Computed values

tetragonal Nb2VCN2 (space group I4/mmm) was studied in r2SCAN meta-GGA, where its average DOS within approximately ±0.4 eV of the Fermi level equals 0.504 states/eV per atom. A neutral Zr-on-Ta antisite (site 3 of 3) in Zr2Ta5C7 (space group C2/m) (28-atom cell) was studied in DFT (PBE), where its average DOS within approximately ±0.4 eV of the Fermi level equals 0.283 states/eV per atom. A neutral lattice vacancy in simple cubic Ge (space group Pm-3m) (32-atom cell) was studied in r2SCAN meta-GGA, where its average DOS within approximately ±0.4 eV of the Fermi level equals 0.415 states/eV per atom. Within DFT (PBE), a neutral C vacancy (site 3 of 3) in ZrTa5C6 (space group P-3m1) (36-atom cell) is found to have an average DOS within approximately ±0.4 eV of the Fermi level of 0.302 states/eV per atom. orthorhombic Hf2TiN3 (space group Immm) was studied in PW91, where its average DOS within approximately ±0.4 eV of the Fermi level equals 0.371 states/eV per atom. trigonal Ti2TaN3 (space group P-3m1) was studied in DFT (PBEsol), where its average DOS within approximately ±0.4 eV of the Fermi level equals 0.421 states/eV per atom. Within PW91, hexagonal ordered MnSb0.5As0.5 (space group P-6m2) is found to have an average DOS within approximately ±0.4 eV of the Fermi level of 0.672 states/eV per atom, a spin polarization P close to the Fermi level of -15.56 % and a largest atomic spin magnetic moment of 2.945 μ_B. hexagonal SiC (space group P6_3/mmc) was studied in r2SCAN meta-GGA, where its average DOS within approximately ±0.4 eV of the Fermi level equals 0.077 states/eV per atom. Ge substituting for Al (next to 9 Al and 3 Cu) in CuAl3 (space group P-3m1) (1 in 27) was studied in DFT (PBEsol), where its average DOS within approximately ±0.4 eV of the Fermi level equals 0.320 states/eV per atom. tetragonal FeIn2S4 (space group I4_1/amd) was studied in r2SCAN meta-GGA, where its average DOS within approximately ±0.4 eV of the Fermi level equals 0.311 states/eV per atom, its spin polarization P close to the Fermi level equals -99.91 % and its largest atomic spin magnetic moment equals 3.254 μ_B. Within r2SCAN+D3(BJ), N incorporated on the O sublattice in tetragonal SnO (25% N) is found to have an average DOS within approximately ±0.4 eV of the Fermi level of 0.176 states/eV per atom. Pd incorporated on the Ni sublattice in tetragonal TiNiSi2 (space group P4/mmm) (25% Pd) was studied in WC, where its average DOS within approximately ±0.4 eV of the Fermi level equals 0.501 states/eV per atom. Within DFT (PBE), a neutral lattice vacancy (site 1 of 2) in dhcp Pd (under +1% of biaxial strain in the (0001) plane, 36-atom cell) (remark: doubtful) is found to have an average DOS within approximately ±0.4 eV of the Fermi level of 1.686 states/eV per atom. Within DFT-LDA, a neutral Al-on-Ir antisite in Ir3Al (space group Pm-3m) (32-atom cell) is found to have an average DOS within approximately ±0.4 eV of the Fermi level of 0.928 states/eV per atom. Within DFT (PBEsol), Sr2FeO3Cl (space group P4/nmm) (remark: doubtful) is found to have an average DOS within approximately ±0.4 eV of the Fermi level of 0.281 states/eV per atom and a spin polarization P close to the Fermi level of -57.49 %. trigonal Sn2Ge3Si7 (space group P3m1) was studied in DFT (PBEsol), where its average DOS within approximately ±0.4 eV of the Fermi level equals 0.117 states/eV per atom. Within r2SCAN meta-GGA, Ru2Rh3NiAl6 (space group Pmmm) is found to have an average DOS within approximately ±0.4 eV of the Fermi level of 0.274 states/eV per atom. A neutral Si vacancy (site 6 of 6) in Ge3Si3C (space group Cm) (28-atom cell) was studied in PBE+D3, where its average DOS within approximately ±0.4 eV of the Fermi level equals 0.190 states/eV per atom. Within DFT-LDA, PdPtSiGe (space group Pmc21) is found to have an average DOS within approximately ±0.4 eV of the Fermi level of 0.268 states/eV per atom and an E_mix (ref. PdPtGe2 and PdPtSi2, both Pmc21) of 4.639 meV per atom. Within DFT (PBEsol), trigonal InGaNAs (space group P3m1) is found to have an average DOS within approximately ±0.4 eV of the Fermi level of 0.123 states/eV per atom. Within WC, tetragonal NbSi2C3 (space group I-4m2) (remark: doubtful) is found to have an average DOS within approximately ±0.4 eV of the Fermi level of 0.385 states/eV per atom. Within DFT (PBE), a neutral missing Ti atom (site 3 of 3) in orthorhombic NbTi3Si4 (space group Pmmm) (32-atom cell) is found to have an average DOS within approximately ±0.4 eV of the Fermi level of 0.627 states/eV per atom. Within PW91, 3C-Ag (remark: doubtful) is found to have an average DOS within approximately ±0.4 eV of the Fermi level of 0.267 states/eV per atom. Within DFT-LDA, hexagonal Cu2Au7Zn3 (space group P-62m) is found to have an average DOS within approximately ±0.4 eV of the Fermi level of 0.286 states/eV per atom and an E_mix (ref. Cu3Zn and Au3Zn, both P-6m2) of 24.96 meV per atom. Within rSCAN, Cl incorporated on the S sublattice (next to 3 Ta) in hexagonal TaMoS4 (space group P-6m2) (under -1% of biaxial strain in the (0001) plane, 6.25% Cl) is found to have an average DOS within approximately ±0.4 eV of the Fermi level of 0.236 states/eV per atom. trigonal Ta6CN2 (space group P312) was studied in revTPSS, where its average DOS within approximately ±0.4 eV of the Fermi level equals 0.310 states/eV per atom. Within DFT (PBE), hexagonal TaMoS2Te2 (space group P-6m2) is found to have an average DOS within approximately ±0.4 eV of the Fermi level of 0.530 states/eV per atom. Within DFT (PBE), Sn incorporated on the Mo sublattice in hexagonal ordered W0.5Mo0.5N (space group P6_3/mmc) (25% Sn) is found to have an average DOS within approximately ±0.4 eV of the Fermi level of 0.411 states/eV per atom. Within DFT-LDA, Nb incorporated on the Ta sublattice in trigonal TaWS3Se (space group P3m1) (25% Nb) is found to have an average DOS within approximately ±0.4 eV of the Fermi level of 0.356 states/eV per atom. Within vdW-DF2, Pd incorporated on the Rh sublattice in tetragonal RhCoAl2 (space group P4/mmm) (25% Pd) is found to have an average DOS within approximately ±0.4 eV of the Fermi level of 0.382 states/eV per atom, a spin polarization P close to the Fermi level of 20.57 %, a net μ_spin per cell of 1.716 μ_B and a largest atomic spin magnetic moment of 0.466 μ_B. A neutral missing Al atom (next to 8 Al and 4 Ni) in orthorhombic NiAl3 (space group Cmmm) (48-atom cell) was studied in r2SCAN meta-GGA, where its average DOS within approximately ±0.4 eV of the Fermi level equals 0.381 states/eV per atom. Within DFT (PBE), monoclinic NbSnS4 (space group C2/m) is found to have an average DOS within approximately ±0.4 eV of the Fermi level of 0.353 states/eV per atom.